Crystal  Symmetry  Case  Theory  Volume [Å³ per atom]
Ag5PdSn2  Pm, monoclinic  -  PBE  19
YIn5N6  P2/m  -  PET-OMAD-S (machine-learned potential)  13
Hf2Zr5CN6  Cm  -2.4% biaxial strain in the (001) plane  PBEsol  11
ScBN2  P3m1  -  PET-OMat-S (machine-learned potential)  10